Simulation summary

We ran BEEF-vdW on a silver-for-lead substitution (site 1 of 2) in Pb₂ZrNbO₆ (R3m, #160) (1 in 8) and found that its near-Fermi-level density of states (DOS, window half-width ≈ 0.4 eV) is 0.302 states/eV per atom. When a neutral Ta-on-Nb antisite (site 2 of 4) in HfTaNb6 (Amm2) (32-atom cell, from the pure elements) is calculated with HSE (remark: doubtful: it includes the strain energy of another functional's geometry), the E_f is 0.0 eV. We ran MS1 on TiMo6Al (C2/m) and found that its near-Fermi-level density of states (DOS, window half-width ≈ 0.4 eV) is 0.701 states/eV per atom. We ran N12 on Y₂ScAu₂ (P4/mbm, #127) and found that its theoretical band gap Eg is 0.0 eV. We ran rev-vdW-DF2 on TaTi₂SnS₈ (P2/m, #10) and found that its reflectance R at λ = 589 nm is 37.17 %, its RI at 589 nm is 2.510, its k (589 nm) is 1.913, its RI at 193 nm is 1.802 and its k (193 nm) is 2.030. When a platinum-for-boron substitution in CuBS₂ (I4̄2d, #122) (1 in 8) is calculated with r²SCAN, the net spin magnetisation per cell is 1 Bohr magnetons and the maximum local spin moment is 0.293 Bohr magnetons. When Cs₂Ga₂As₂O (C2/m, #12) is calculated with GGA-PBEsol, the bulk modulus is 30 GPa. We ran r²SCAN on Ta2Ni3 (P4/nmm) and found that its enthalpy of formation is -0.3 eV per atom. When a neutral indium vacancy (site 1 of 5) in In₅AlAs₂Sb₄ (P1, #1) (36-atom cell, from the pure elements) is calculated with HSE (remark: doubtful: it includes the strain energy of another functional's geometry), the E_f is 3.9 eV. When a slab cut parallel to the (100) plane of Sc₄Ga₂O (about 8 Å thick (on the ordered crystal's own axes)) is calculated with optB88-vdW, the near-Fermi-level density of states (DOS, window half-width ≈ 0.2 eV) is 0.811 states/eV per atom. We ran DFT-LDA on a neutral In vacancy in InAlBSb3 (Imm2) (30-atom cell) and found that its near-Fermi-level density of states (DOS, window half-width ≈ 0.4 eV) is 0.200 states/eV per atom. We ran GGA-PBEsol on BaPdAs (P6̄m2, #187) and found that its V/N is 25 A^3/atom. When a phosphorus-for-oxygen substitution (site 7 of 8) in AgNb₃O₈ (Cm, #8) (1 in 24) is calculated with HLE16, the net spin magnetisation per cell is 0.998 Bohr magnetons and the maximum local spin moment is 0.326 Bohr magnetons. When a cobalt-for-nickel substitution in IrNi₂Sb₆ (P3̄1m, #162) (1 in 6) is calculated with r²SCAN, the lattice parameter a is 6.659 Å, the length of lattice vector c is 5.053 Å, the average nearest-neighbor distance at the 6-coordinate dopant site is 2.497 Å and the atomic volume change ΔΩ/Ω0 is -0.108 %. When an iron-for-manganese substitution in Sr₂MnS₂F₂ (P4̄m2, #115) (1 in 4) is calculated with GGA-PBEsol, the net spin magnetisation per cell is 1 Bohr magnetons and the maximum local spin moment is 3.757 Bohr magnetons. We ran HSE on a (112̄0)-oriented ordered Cd₀.₈Zn₀.₂O surface (R3m, #160) (3.5 Å film) and found that its electron affinity is 3.7 eV. We ran r²SCAN on a (101)-oriented SrCo₂Sb₂ surface (I4/mmm, #139) (12.0 Å film) and found that its avg. NN distance rNN is 2.651 Å, its geometric slab thickness excluding atomic radii is 11.69 Å and its minimum distance between any two atoms is 2.490 Å. When a neutral silver vacancy (site 6 of 8) in Ag₈CuIn₃ (P3m1, #156) (48-atom cell, from the pure elements) is calculated with GGA-PBEsol, the E_f is 0.8 eV. We ran r²SCAN on the (010) surface of V2Ti2O7 (P-1) (15.0 Å film) and found that its magnetic moment per atom is 0.4 μB/atom. We ran r²SCAN on a tantalum-for-titanium substitution (site 2 of 2) in Ti₄InC₂P (P6̄m2, #187) (1 in 16) and found that its lattice parameter a is 3.163 Å, its length of lattice vector c is 12.81 Å, its average nearest-neighbor distance at the 3-coordinate dopant site is 2.137 Å and its atomic volume change ΔΩ/Ω0 is 0.255 %. We ran r²SCAN+rVV10 on Au substituting for Sb (next to 6 Se) in Sb2Se2Te (R3m) (1 in 14) and found that its theoretical largest energy gap near the Fermi level is 0.547 eV and its theoretical energy of the lowest unoccupied state relative to the highest occupied state is 0.000 eV. When GaAlNSb (Cc, #9) is calculated with optB88-vdW (remark: doubtful), the reciprocal of the direction-averaged inverse hole effective mass is 1.561 m_e. When MgV₂Cl₆ (C2/m, #12) is calculated with SCAN+rVV10 (remark: not the ground state), the magnetic moment per atom is 0.7 μB/atom. We ran HSE on a neutral gold antisite on the copper site (next to 1 Au and 11 Cu) in AuCu₄ (Immm, #71) (35-atom cell) and found that its near-Fermi-level density of states (DOS, window half-width ≈ 0.4 eV) is 0.223 states/eV per atom. When Nb substituting for Ti in Cs2Ag2TiS4 (P42/mcm) (1 in 4) is calculated with SCAN+rVV10, the net spin magnetisation per cell is 1.001 Bohr magnetons and the maximum local spin moment is 0.646 Bohr magnetons. When a neutral fluorine vacancy in Na₃PoF (Pm3̄m, #221) (40-atom cell, from the pure elements) is calculated with optB86b-vdW (remark: doubtful: it includes the strain energy of another functional's geometry), the E_f is 6.2 eV. When a sheet of VPtSe4 (C2/m) (2 layers) is calculated with BEEF-vdW, the electron affinity is 5.1 eV. We ran HSE on Cs₂GeSe₄ (C2/m, #12) and found that its theoretical largest energy gap near the Fermi level is 2.678 eV and its theoretical energy of the lowest unoccupied state relative to the highest occupied state is 2.678 eV. When a sheet of Mg2Al2S3Te2 (P-3m1) (1 layer) is calculated with DFT-LDA, the cleavage energy Ecl is 0.2 J/m². We ran GGA-PBEsol on an indium-for-tin substitution (next to 2 Ge and 2 Sn) in ordered Sn₀.₂₅Ge₀.₇₅ (P1̄, #2) (1 in 8) and found that its substitution energy E_sub is 0.2 eV. When a (100) film of TiVAl2 (about 8 Å thick ({110} on the underlying tetragonal axes), with Tl for the outermost Al) is calculated with GGA-PBEsol, the near-Fermi-level density of states (DOS, window half-width ≈ 0.2 eV) is 0.888 states/eV per atom. When an arsenic-for-selenium substitution in a sheet of ScSbSeTe₂ (1 in 4) is calculated with GGA-PBEsol, the substitution energy E_sub is 1.6 eV.